[harmonic transition-state theory on RPBE//rev-vdW-DF2] SiCl3OCH3* → CH3O* + SiCl3* on Si-terminated NbSi2(10-12) (remark: DFT didn't follow the whole path; the reactant is unbound in this method, so this means little): 200 °C forward rate constant, log10(k/s⁻¹) = 2.3, 300 °C forward rate constant, log10(k/s⁻¹) = 3.8, 400 °C forward rate constant, log10(k/s⁻¹) = 4.9
[harmonic transition-state theory on rev-vdW-DF2] reaction SiN(C(CH3)(NCH3))(CH3)* → Me-amd* + Si* on Ni-terminated δ-Ni2Si(100) (axes b < a < c), Me-amd: N,N'-dimethylacetamidinate (remark: this method missed its lab check on barriers; the surface itself rearranges): 200 °C forward rate constant, log10(k/s⁻¹) = 6.1, 300 °C forward rate constant, log10(k/s⁻¹) = 7.2, 400 °C forward rate constant, log10(k/s⁻¹) = 7.9, log10 of the reverse reaction rate per site in s⁻¹ at unit coverages and 300 °C = 9.0
[harmonic transition-state theory on RPBE//rev-vdW-DF2] HCOOH* dissociation to CHOH* and O* on the Mo(110) surface at a Cp precoverage of 2.3 nm⁻², 1.75 nm² cell (remark: the barrier may be too high, as the path starts above the reactants' lowest state): 200 °C forward rate constant, log10(k/s⁻¹) = 9.1, 300 °C forward rate constant, log10(k/s⁻¹) = 9.7, 400 °C forward rate constant, log10(k/s⁻¹) = 10.2, log10 of the reverse reaction rate per site in s⁻¹ at unit coverages and 300 °C = -0.5
[harmonic transition-state theory on rev-vdW-DF2] W(CO)4(ads) → W(CO)3(ads) + CO(ads) on Si-terminated t-WSi2(112) (remark: this method missed its lab check on barriers; no saddle, as the path falls straight to the products): 200 °C forward rate constant, log10(k/s⁻¹) = 10.1, 300 °C forward rate constant, log10(k/s⁻¹) = 10.6, 400 °C forward rate constant, log10(k/s⁻¹) = 11.1, log10 of the reverse reaction rate per site in s⁻¹ at unit coverages and 300 °C = 7.8
[harmonic transition-state theory on rev-vdW-DF2] SiH3F* dissociation to SiH3* and F* on Mo/Si-terminated t-MoSi2(110) (remark: this method missed its lab check on barriers; it probably has a faster way to split): 200 °C forward rate constant, log10(k/s⁻¹) = 5.7, 300 °C forward rate constant, log10(k/s⁻¹) = 6.9, 400 °C forward rate constant, log10(k/s⁻¹) = 7.8, log10 of the reverse reaction rate per site in s⁻¹ at unit coverages and 300 °C = 10.3, log10 of the reactive sticking probability at 300 °C = 0.0
[harmonic transition-state theory on RPBE//rev-vdW-DF2] reaction Zr(N(CH3)2)* → Zr(CH3NCH2)* + H* on Si-terminated ZrSi2(021) (axes c < a < b) (remark: the barrier may be too low, as DFT didn't follow the whole path): 200 °C forward rate constant, log10(k/s⁻¹) = 1.6, 300 °C forward rate constant, log10(k/s⁻¹) = 3.4, 400 °C forward rate constant, log10(k/s⁻¹) = 4.8, log10 of the reverse reaction rate per site in s⁻¹ at unit coverages and 300 °C = 7.1
[harmonic transition-state theory on RPBE//rev-vdW-DF2] bond scission in adsorbed SiH3Cl yielding SiH2Cl* + H* on the Si/Ti-terminated (131) plane of the C54 polymorph of TiSi2 (Miller indices for a < b < c) (remark: it probably has a faster way to split): 200 °C forward rate constant, log10(k/s⁻¹) = 13.0, 300 °C forward rate constant, log10(k/s⁻¹) = 13.1, 400 °C forward rate constant, log10(k/s⁻¹) = 13.1, log10 of the reverse reaction rate per site in s⁻¹ at unit coverages and 300 °C = 9.9, log10 of the reactive sticking probability at 300 °C = 0.0
[harmonic transition-state theory on RPBE//rev-vdW-DF2] reaction acac* + HI* → Hacac* + I* on Ir(111), Hacac: acetylacetone (enol), acac: acetylacetonate (remark: the path may rise further; only an estimate, as no saddle converged): base-10 logarithm of the per-site forward rate constant in s⁻¹ at 200 °C and unit coverages = 5.5, base-10 logarithm of the per-site forward rate constant in s⁻¹ at 300 °C and unit coverages = 6.7, base-10 logarithm of the per-site forward rate constant in s⁻¹ at 400 °C and unit coverages = 7.6, log10 of the reverse reaction rate per site in s⁻¹ at unit coverages and 300 °C = -4.0
[harmonic transition-state theory on r2SCAN+rVV10//rev-vdW-DF2] the reaction Al(CH3)2(Cp)* → Al(CH3)(Cp)* + CH3* on Al/Sc-terminated Al3Sc(111) (remark: the same calculation in rev-vdW-DF2 missed its lab check on barriers): 200 °C forward rate constant, log10(k/s⁻¹) = 7.8, 300 °C forward rate constant, log10(k/s⁻¹) = 8.6, 400 °C forward rate constant, log10(k/s⁻¹) = 9.1, log10 of the reverse reaction rate per site in s⁻¹ at unit coverages and 300 °C = 7.9, log10 of the reactive sticking probability at 300 °C = 0.0
[harmonic transition-state theory on RPBE//rev-vdW-DF2] loss of one H atom from adsorbed CH3OH to the surface, forming CH3O* and H*, on Al-terminated Al3Ti(110): 200 °C forward rate constant, log10(k/s⁻¹) = 7.9, 300 °C forward rate constant, log10(k/s⁻¹) = 8.8, 400 °C forward rate constant, log10(k/s⁻¹) = 9.4, log10 of the reverse reaction rate per site in s⁻¹ at unit coverages and 300 °C = 2.6, log10 of the reactive sticking probability at 300 °C = -5.5
[harmonic transition-state theory on RPBE//rev-vdW-DF2] the reaction cyclo[C(CH2CH3)CH2CH2CHCH]* → EtCpH* + H* on Co/Si-terminated CoSi2(110), EtCpH: 1-ethylcyclopentadiene: 200 °C forward rate constant, log10(k/s⁻¹) = 5.6, 300 °C forward rate constant, log10(k/s⁻¹) = 6.8, 400 °C forward rate constant, log10(k/s⁻¹) = 7.7, log10 of the reverse reaction rate per site in s⁻¹ at unit coverages and 300 °C = 10.8
[harmonic transition-state theory on optB88-vdW//rev-vdW-DF2] formation of Mo(NH2)F* and F* from Mo(NH2)F2* on the Mo/N-terminated β-Mo2N(001) slab (remark: the same calculation in rev-vdW-DF2 missed its lab check on barriers): 200 °C forward rate constant, log10(k/s⁻¹) = 8.6, 300 °C forward rate constant, log10(k/s⁻¹) = 9.3, 400 °C forward rate constant, log10(k/s⁻¹) = 9.8, log10 of the reverse reaction rate per site in s⁻¹ at unit coverages and 300 °C = 8.7
[harmonic transition-state theory on RPBE//rev-vdW-DF2] the reaction BO* → B* + O* on Si-terminated MnP-type RhSi(011) (axes b < a < c): 200 °C forward rate constant, log10(k/s⁻¹) = -11.4, 300 °C forward rate constant, log10(k/s⁻¹) = -7.0, 400 °C forward rate constant, log10(k/s⁻¹) = -3.9, log10 of the reverse reaction rate per site in s⁻¹ at unit coverages and 300 °C = 13.1
[harmonic transition-state theory on rev-vdW-DF2] SiH2Cl2* ⟶ SiH2Cl* + Cl* at the Si-terminated (011) facet of IrSi (lattice constants b < a < c) (remark: this method missed its lab check on barriers; no saddle was found on the path; further bonds break past the saddle): 200 °C forward rate constant, log10(k/s⁻¹) = 13.0, 300 °C forward rate constant, log10(k/s⁻¹) = 13.1, 400 °C forward rate constant, log10(k/s⁻¹) = 13.1, log10 of the reverse reaction rate per site in s⁻¹ at unit coverages and 300 °C = -1.5, log10 of the reactive sticking probability at 300 °C = -0.1
[harmonic transition-state theory on rev-vdW-DF2] hydrogenation of iPr-amd by H2O to HiPr-amd and OH on copper (111) (all species adsorbed), HiPr-amd: N,N'-diisopropylacetamidine, iPr-amd: N,N'-diisopropylacetamidinate (remark: this method missed its lab check on barriers): base-10 logarithm of the per-site forward rate constant in s⁻¹ at 200 °C and unit coverages = 10.1, base-10 logarithm of the per-site forward rate constant in s⁻¹ at 300 °C and unit coverages = 10.2, base-10 logarithm of the per-site forward rate constant in s⁻¹ at 400 °C and unit coverages = 10.3, log10 of the reverse reaction rate per site in s⁻¹ at unit coverages and 300 °C = 10.2
[harmonic transition-state theory on RPBE//rev-vdW-DF2] bond scission of adsorbed CH3C(CH)CHC(CH2)CH3 that gives CH3C(CH)CHC(CH)CH3* and H* on ruthenium (10-15): 200 °C forward rate constant, log10(k/s⁻¹) = 9.8, 300 °C forward rate constant, log10(k/s⁻¹) = 10.3, 400 °C forward rate constant, log10(k/s⁻¹) = 10.7, log10 of the reverse reaction rate per site in s⁻¹ at unit coverages and 300 °C = 6.5
[harmonic transition-state theory on RPBE//rev-vdW-DF2] the reaction TaCl5* + AlI2* → TaCl4* + AlClI2* on Al-terminated Al3Ta(110): base-10 logarithm of the per-site forward rate constant in s⁻¹ at 200 °C and unit coverages = 9.3, base-10 logarithm of the per-site forward rate constant in s⁻¹ at 300 °C and unit coverages = 9.8, base-10 logarithm of the per-site forward rate constant in s⁻¹ at 400 °C and unit coverages = 10.2
[harmonic transition-state theory on r2SCAN+rVV10//rev-vdW-DF2] reaction between surface-bound ZnCl and H that leaves Zn and HCl adsorbed on the (0001) plane of cobalt (remark: the same calculation in rev-vdW-DF2 missed its lab check on barriers; probably too high; only an estimate, as no saddle converged): base-10 logarithm of the per-site forward rate constant in s⁻¹ at 200 °C and unit coverages = -7.5, base-10 logarithm of the per-site forward rate constant in s⁻¹ at 300 °C and unit coverages = -3.5, base-10 logarithm of the per-site forward rate constant in s⁻¹ at 400 °C and unit coverages = -0.8, log10 of the reverse reaction rate per site in s⁻¹ at unit coverages and 300 °C = 10.9
[harmonic transition-state theory on r2SCAN+rVV10//rev-vdW-DF2] the reaction SiI2OC(CH3)(CHC(CH3)(O))* → SiIOC(CH3)(CHC(CH3)(O))* + I* on Co/Si-terminated CoSi(100) (remark: the same calculation in rev-vdW-DF2 missed its lab check on barriers; an adsorbate has partly split; only an estimate, as no saddle converged; the slab's lower magnetic state isn't used): 200 °C forward rate constant, log10(k/s⁻¹) = 10.9, 300 °C forward rate constant, log10(k/s⁻¹) = 11.1, 400 °C forward rate constant, log10(k/s⁻¹) = 11.3
[harmonic transition-state theory on RPBE//rev-vdW-DF2] SiH3SiH2(ads) → SiH3(ads) + SiH2(ads) on TiSi(210) (Si termination, cell axes b < c < a): 200 °C forward rate constant, log10(k/s⁻¹) = 3.8, 300 °C forward rate constant, log10(k/s⁻¹) = 5.4, 400 °C forward rate constant, log10(k/s⁻¹) = 6.6, log10 of the reverse reaction rate per site in s⁻¹ at unit coverages and 300 °C = 8.0
[harmonic transition-state theory on rev-vdW-DF2] reaction Al(C2H5)3I* + Cu* → Al(C2H5)2I* + Cu(C2H5)* on Al-terminated θ-CuAl2(001) (remark: this method missed its lab check on barriers; the surface itself rearranges; the saddle is only one stage's, and another may be higher; DFT didn't follow the whole path; further bonds break past the saddle): base-10 logarithm of the per-site forward rate constant in s⁻¹ at 200 °C and unit coverages = 4.7, base-10 logarithm of the per-site forward rate constant in s⁻¹ at 300 °C and unit coverages = 6.1, base-10 logarithm of the per-site forward rate constant in s⁻¹ at 400 °C and unit coverages = 7.1
[harmonic transition-state theory on optB88-vdW//rev-vdW-DF2] the reaction CH4* → CH3* + H* on Al/Rh-terminated RhAl(110) (remark: the same calculation in rev-vdW-DF2 missed its lab check on barriers): 200 °C forward rate constant, log10(k/s⁻¹) = 2.2, 300 °C forward rate constant, log10(k/s⁻¹) = 3.6, 400 °C forward rate constant, log10(k/s⁻¹) = 4.7, log10 of the reverse reaction rate per site in s⁻¹ at unit coverages and 300 °C = 8.2, log10 of the reactive sticking probability at 300 °C = -7.5
[harmonic transition-state theory on r2SCAN+rVV10//rev-vdW-DF2] the reaction RuCl2(CO)* → RuCl(CO)* + Cl* on Al-terminated RuAl(100) (remark: the same calculation in rev-vdW-DF2 missed its lab check on barriers): 200 °C forward rate constant, log10(k/s⁻¹) = 10.5, 300 °C forward rate constant, log10(k/s⁻¹) = 10.9, 400 °C forward rate constant, log10(k/s⁻¹) = 11.2, log10 of the reverse reaction rate per site in s⁻¹ at unit coverages and 300 °C = 9.0
[harmonic transition-state theory on r2SCAN+rVV10//rev-vdW-DF2] reaction Ru(PF3)* → Ru* + PF3* on Ru/Si-terminated CsCl-type RuSi(110) (remark: the same calculation in rev-vdW-DF2 missed its lab check on barriers; the saddle has no imaginary mode on a rigid slab; the surface itself rearranges; an earlier saddle may be higher): 200 °C forward rate constant, log10(k/s⁻¹) = 2.6, 300 °C forward rate constant, log10(k/s⁻¹) = 4.2, 400 °C forward rate constant, log10(k/s⁻¹) = 5.4, log10 of the reverse reaction rate per site in s⁻¹ at unit coverages and 300 °C = 3.7
[harmonic transition-state theory on optB88-vdW//rev-vdW-DF2] the reaction WHCl5* + H* → WCl5* + H2* on W(110) (remark: the same calculation in rev-vdW-DF2 missed its lab check on barriers; a pose with a barely broken bond is lower; only an estimate, as no saddle converged): base-10 logarithm of the per-site forward rate constant in s⁻¹ at 200 °C and unit coverages = -5.1, base-10 logarithm of the per-site forward rate constant in s⁻¹ at 300 °C and unit coverages = -2.1, base-10 logarithm of the per-site forward rate constant in s⁻¹ at 400 °C and unit coverages = 0.1
[harmonic transition-state theory on r2SCAN+rVV10//rev-vdW-DF2] reaction acac* → CH3C(O)CHC(CH2)O* + H* on Si-terminated PtSi(011) (axes b < a < c), acac: acetylacetonate (remark: the same calculation in rev-vdW-DF2 missed its lab check on barriers): 200 °C forward rate constant, log10(k/s⁻¹) = 9.1, 300 °C forward rate constant, log10(k/s⁻¹) = 9.5, 400 °C forward rate constant, log10(k/s⁻¹) = 9.9, log10 of the reverse reaction rate per site in s⁻¹ at unit coverages and 300 °C = 3.5
[harmonic transition-state theory on r2SCAN+rVV10//rev-vdW-DF2] CH2NCH2(a) → CH2NCH(a) + H(a) on CoAl(110)-Al/Co (remark: the same calculation in rev-vdW-DF2 missed its lab check on barriers; the slab's lower magnetic state isn't used): 200 °C forward rate constant, log10(k/s⁻¹) = 9.7, 300 °C forward rate constant, log10(k/s⁻¹) = 10.2, 400 °C forward rate constant, log10(k/s⁻¹) = 10.7, log10 of the reverse reaction rate per site in s⁻¹ at unit coverages and 300 °C = 6.0
[harmonic transition-state theory on r2SCAN+rVV10//rev-vdW-DF2] splitting of adsorbed Ta(NH2)I4 into adsorbed Ta(NH2)I3 and one iodine adatom on the nitrogen-terminated (10-11) plane of epsilon-phase TaN (remark: the same calculation in rev-vdW-DF2 missed its lab check on barriers; the barrier may be far too high, as the path may not begin at the reactant's lowest pose): 200 °C forward rate constant, log10(k/s⁻¹) = 4.9, 300 °C forward rate constant, log10(k/s⁻¹) = 6.2, 400 °C forward rate constant, log10(k/s⁻¹) = 7.1, log10 of the reverse reaction rate per site in s⁻¹ at unit coverages and 300 °C = -5.9
[harmonic transition-state theory on rev-vdW-DF2] the reaction CH2C(CH)O* → CH2C(C)O* + H* on Pt(111) (remark: this method missed its lab check on barriers): 200 °C forward rate constant, log10(k/s⁻¹) = 9.2, 300 °C forward rate constant, log10(k/s⁻¹) = 9.9, 400 °C forward rate constant, log10(k/s⁻¹) = 10.4, log10 of the reverse reaction rate per site in s⁻¹ at unit coverages and 300 °C = 8.1
[harmonic transition-state theory on r2SCAN+rVV10//rev-vdW-DF2] the reaction Ti(NH2)(HI)I3* → Ti(NH2)I3* + HI* on N/Ti-terminated TiN(100) (remark: the same calculation in rev-vdW-DF2 missed its lab check on barriers; a pose with a barely broken bond is lower; the path may rise further; only an estimate, as no saddle converged): 200 °C forward rate constant, log10(k/s⁻¹) = 12.1, 300 °C forward rate constant, log10(k/s⁻¹) = 12.2, 400 °C forward rate constant, log10(k/s⁻¹) = 12.2
[harmonic transition-state theory on rev-vdW-DF2] the reaction cyclo[CH2CH2CH2CH2CH2CH2CH2CH2]* → cyclo[CH2CH2CH2CH2CH2CH2CH2CH]* + H* on Rh(111) (remark: this method missed its lab check on barriers): 200 °C forward rate constant, log10(k/s⁻¹) = 7.1, 300 °C forward rate constant, log10(k/s⁻¹) = 8.1, 400 °C forward rate constant, log10(k/s⁻¹) = 8.9, log10 of the reverse reaction rate per site in s⁻¹ at unit coverages and 300 °C = 8.3, log10 of the reactive sticking probability at 300 °C = -0.9
[harmonic transition-state theory on optB88-vdW//rev-vdW-DF2] the reaction Al(N(CH3)2)3* + Ni(tmeda)Cl2* → Al(N(CH3)2)3Cl* + Ni(tmeda)Cl* on Al/Ni-terminated NiAl(110), tmeda: tetramethylethylenediamine (remark: the same calculation in rev-vdW-DF2 missed its lab check on barriers; only an estimate, as no saddle converged): base-10 logarithm of the per-site forward rate constant in s⁻¹ at 200 °C and unit coverages = 8.3, base-10 logarithm of the per-site forward rate constant in s⁻¹ at 300 °C and unit coverages = 9.0, base-10 logarithm of the per-site forward rate constant in s⁻¹ at 400 °C and unit coverages = 9.4, log10 of the reverse reaction rate per site in s⁻¹ at unit coverages and 300 °C = 4.2